According to r2SCAN shifted to the HSE06 gap, KTm2Cu3Se5 in No. 63 (remark: 4f levels left out) has a calculated onset above band gap of 0.45 eV, an onset of direct absorption at 10 per μm of 2.86 eV, a direct absorption at 589 nm of 0.00 per μm and an efficiency of an ideal solar cell 0.5 μm thick by direct absorption of 11.6 %.
According to r2SCAN+U, Li4PuO5 in No. 87 has a nearest neighbours (Pu–O) of 1.99 Å and a nearest neighbours (Li–O) of 2.03 Å.